DFT results

When splitting of Ru(PF3)5* into Ru(PF3)4* and PF3* on the (0001) face of ruthenium with preadsorbed oxygen at 7.5 × 10¹⁴ cm⁻² (surface cell area 1.59 nm²) is calculated with RPBE//rev-vdW-DF2 (remark: the reactant is unbound in this method, so this means little), the reaction barrier measured from the adsorbed reactant is 2.00 eV.

When the reaction Mo(PhEt)2* → Mo(cyclo[C(CHCH3)CHCHCHCHCH])(PhEt)* + H* on Mo(110) precovered with 4.6 H per nm² (1.75 nm² cell, PhEt: ethylbenzene) is calculated with optB88-vdW//rev-vdW-DF2 (remark: the same calculation in rev-vdW-DF2 missed its lab check on clean surfaces' barriers), the reaction barrier measured from the adsorbed reactant is 0.31 eV and the difference in gas-referenced transition-state energy between the covered and clean surfaces (covered − clean) is 0.10 eV.